Formula; System; Theory; Remark; Energy of formation from the perovskites, 0.125 BaTiO3 + 0.875 BaZrO3 [meV per formula unit]
Ti-site-substituted BaTiO3 in the perovskite structure (7 Zr per 8 f.u.); one quasi-random structure, cell and atomic positions fully optimized; PBEsol; not checked against measurements; 29.0